First-principles data

When Ba₅Cu₄₂P₁₀ (#123) (wavelength: 800, thickness: 10) is calculated with r²SCAN, the lowest principal plasma energy is 2.24 eV, the intermediate-to-maximum principal plasma frequency ratio is 1, the reflectance at 800 nm is 83 %, the Q_LSP (−ε′/ε″) at 800 nm is 2.66, the color coordinate L* is 73 and the a* (CIE 1976 L*a*b*) is 5.
When RbIr₄Si₃ (#123) (wavelength: 633, thickness: 10) is calculated with r²SCAN, the lowest principal plasma energy is 1.84 eV, the reflectance at 633 nm is 53 %, the Q_LSP (−ε′/ε″) at 633 nm is 0.00, the color coordinate L* is 75, the a* (CIE 1976 L*a*b*) is 4 and the b* color value (+ yellow, − blue) is 5.
When NaSrTl₂ (#225) (wavelength: 800, thickness: 10) is calculated with GGA-PBEsol, the lowest principal plasma energy is 5.80 eV, the intermediate-to-maximum principal plasma frequency ratio is 1, the reflectance at 800 nm is 84 %, the Q_LSP (−ε′/ε″) at 800 nm is 2.09, the color coordinate L* is 89 and the a* (CIE 1976 L*a*b*) is -4.
When RbPdH2 (P4/mmm) is calculated with r²SCAN+rVV10, the lowest principal plasma energy is 1.39 eV, the fraction of incident solar radiation absorbed by a flat surface is 46 %, the Q_LSP (−ε′/ε″) at 1064 nm is 8.27, the reflectance at 1064 nm is 68 %, the visible light transmission (VLT) at 10 nm film thickness is 78 % and the variation of reflectance R with polarisation at 1064 nm is 83 points.
We ran r²SCAN+rVV10 on Ti₄CNF₄ (#10) and found that its lowest principal plasma energy is 0.18 eV, its fraction of incident solar radiation absorbed by a flat surface is 43 %, its Q_LSP (−ε′/ε″) at 633 nm is 0.00, its reflectance at 633 nm is 54 % and its variation of reflectance R with polarisation at 633 nm is 16 points.
When NaAc₂Cu₃O₆ (#12) is calculated with r²SCAN+rVV10, the lowest principal plasma energy is 0.25 eV, the fraction of incident solar radiation absorbed by a flat surface is 60 %, the Q_LSP (−ε′/ε″) at 633 nm is 0.00, the reflectance at 633 nm is 14 %, the visible light transmission (VLT) at 10 nm film thickness is 89 % and the variation of reflectance R with polarisation at 633 nm is 5 points.
When ZrAu₂Zn (#225) (wavelength: 633, thickness: 10) is calculated with GGA-PBE, the lowest principal plasma energy is 5.26 eV, the energy of the lowest plasmon mode is 12.00 eV, the width of the transparency window above the lowest plasmon is 0.00 eV, the reflectance at 633 nm is 49 %, the Q_LSP (−ε′/ε″) at 633 nm is 0.00 and the color coordinate L* is 77.
When ZrReBe (Pnma) (wavelength: 450, thickness: 10) is calculated with GGA-PBEsol, the lowest principal plasma energy is 2.32 eV, the reflectance at 450 nm is 58 %, the Q_LSP (−ε′/ε″) at 450 nm is 0.18, the color coordinate L* is 82, the a* (CIE 1976 L*a*b*) is -1 and the b* color value (+ yellow, − blue) is 3.
When BaMg₂RhH₈ (#47) (wavelength: 633, thickness: 10) is calculated with r²SCAN, the lowest principal plasma energy is 3.31 eV, the width of the transparency window above the lowest plasmon is 0.68 eV, the reflectance at 633 nm is 18 %, the Q_LSP (−ε′/ε″) at 633 nm is 0.00, the color coordinate L* is 32 and the a* (CIE 1976 L*a*b*) is 26.
We ran r²SCAN on Sr₂TaReO₆ (#225) and found that its lowest principal plasma energy is 3.42 eV, its fraction of incident solar radiation absorbed by a flat surface is 63 %, its Q_LSP (−ε′/ε″) at 633 nm is 0.00 and its reflectance at 633 nm is 11 %.
When CsMg4SnSb2 (P4/mmm) (wavelength: 633, thickness: 10) is calculated with r²SCAN, the lowest principal plasma energy is 1.15 eV, the reflectance at 633 nm is 20 %, the Q_LSP (−ε′/ε″) at 633 nm is 0.00, the color coordinate L* is 57, the a* (CIE 1976 L*a*b*) is 1 and the b* color value (+ yellow, − blue) is -18.
When YSeS (#129) is calculated with r²SCAN+rVV10, the lowest principal plasma energy is 0.85 eV, the fraction of incident solar radiation absorbed by a flat surface is 43 %, the Q_LSP (−ε′/ε″) at 1064 nm is 7.49, the reflectance at 1064 nm is 72 %, the visible light transmission (VLT) at 10 nm film thickness is 86 % and the variation of reflectance R with polarisation at 1064 nm is 73 points.
We ran GGA-PBEsol on NbMo₂Al (#131) (wavelength: 633, thickness: 10) and found that its lowest principal plasma energy is 2.87 eV, its reflectance at 633 nm is 58 %, its Q_LSP (−ε′/ε″) at 633 nm is 0.00, its color coordinate L* is 80, its a* (CIE 1976 L*a*b*) is 1 and its b* color value (+ yellow, − blue) is -2.
We ran r²SCAN on ScZrPt2 (Fm-3m) and found that its lowest principal plasma energy is 6.34 eV, its fraction of incident solar radiation absorbed by a flat surface is 36 %, its Q_LSP (−ε′/ε″) at 633 nm is 0.80, its reflectance at 633 nm is 61 %, its visible light transmission (VLT) at 10 nm film thickness is 51 % and its variation of reflectance R with polarisation at 633 nm is 0 points.
We ran r²SCAN+rVV10 on Na₄SnSb₃ (#38) and found that its lowest principal plasma energy is 2.18 eV, its fraction of incident solar radiation absorbed by a flat surface is 42 %, its Q_LSP (−ε′/ε″) at 633 nm is 0.51 and its reflectance at 633 nm is 50 %.
We ran r²SCAN on PdAu₂Cd (#123) (wavelength: 633, thickness: 10) and found that its lowest principal plasma energy is 4.65 eV, its reflectance at 633 nm is 70 %, its Q_LSP (−ε′/ε″) at 633 nm is 0.88, its color coordinate L* is 82, its a* (CIE 1976 L*a*b*) is 4 and its b* color value (+ yellow, − blue) is 8.